First-principles data

1. bilayer of BiTeCl (Te-Bi-Cl from the bottom) on BiTeCl (Cl-Bi-Te from the bottom) midway between AcB CbA and AcB AcB stacking, atomic planes listed from the bottom, A/B/C for anions and a/b/c for cations: LDA (remark: not checked against measurements) energy relative to the AcB CbA stacking 13.96 meV per unit cell, perpendicular distance between facing atomic planes of neighbouring layers 3.169 Å